Simulation summary

- B11 TiAu (100) (P4/nmm, #129), 9.9 Å thin film: r2SCAN+SOC surface energy 2.03 J/m2
- ordered W₀.₂₅Mo₀.₇₅S₁.₅Te₀.₅ (Pm, #6): DFT-HSE06 calculated widest gap near the Fermi level 1.270 eV, calculated gap between filled and empty levels 1.270 eV
- molybdenum mononitride (MoN) (P6₃/mmc, #194): LDA (VWN) density of states within about 0.4 eV of the Fermi level 0.452 states/eV per atom
- TaNbWMo3 (P21/m), (001) surface, 8.5 Å film: DFT-HSE06 work function 4.08 eV
- BaMgS₂ (Pnma, #62): TASK calculated band gap 3.88 eV
- TiNb (Pm-3m, #221): DFT-r2SCAN calculated band gap 0.00 eV
- Li₅CuO₄ (100) (P-1, #2), 13.2 Å thin film: PBEsol+U+D3(BJ) (remark: doubtful: it includes the strain energy of another functional's geometry) surface energy 1.21 J/m2
- ordered BiI₀.₅Br₂.₅ (P1, #1): PET-OMAD-S+D3(BJ) (machine-learned potential) bulk modulus 14 GPa
- SrAuP (11-20) (P-6m2, #187), 6.4 Å thin film: DFT-r2SCAN surface energy 0.90 J/m2
- HfRh₂Ga (P4/mmm, #123), gold-for-rhodium substitution, 1 of 16 replaced: DFT-r2SCAN lattice constant a 4.180 Å, lattice constant c 3.552 Å, mean distance from the doped site to its 12 nearest neighbours 2.853 Å, change in volume per atom 1.216 %
- Fe₃Co₂Ni (P3m1, #156): MEAM (force field) (remark: not the ground state) shear modulus (Hill average) 67.67 GPa, Young's modulus (Hill average) 182.2 GPa, elastic constant C11 301.5 GPa, elastic constant C12 145.1 GPa, elastic constant C13 134.8 GPa, elastic constant C33 344.3 GPa
- Co₃CuAl₄ (P4/mmm, #123), germanium-for-aluminum substitution (13-fold site), 1 of 16 replaced: DFT-PBEsol substitution energy 1.02 eV
- Y₂CoPtC (P4/mmm, #123), nickel-for-cobalt substitution, 1 of 6 replaced: DFT-PBEsol substitution energy -0.04 eV
- potassium tetrafluoroargentate (KAgF₄) (I4/mcm, #140), neutral potassium monovacancy, calculated in a cell of 24 atoms: DD-r2SCANH calculated gap between filled and empty levels 2.515 eV, net spin moment of the cell 1 μB, largest spin moment on one atom 0.857 μB
- BaYF₅ (P4/mmm, #123), gadolinium-for-yttrium substitution, 1 of 4 replaced: DFT-HSE06 calculated widest gap near the Fermi level 8.823 eV, calculated gap between filled and empty levels 8.823 eV, net spin moment of the cell 7 μB, largest spin moment on one atom 6.841 μB
- Ba2CaYTe4 (P2/m), La substituting for Y, 1 in 4: DFT-r2SCAN substitution energy -0.49 eV